an unsupported (101) nanosheet comprising 8 cationic layers of orthorhombic Pca21-HfO2 (polar axis c, with 3 HF taken up on each face per 36 Å² cell) was studied in LDA on r2SCAN+rVV10 geometries (remark: not checked against measurements; includes the effect of the field from its faces' net charge; the bare film is only metastable; it may have no barrier to the lower form; only metastable), where its energy change from the bare film (per HF taken up, negative if favorable) equals -2.222 eV.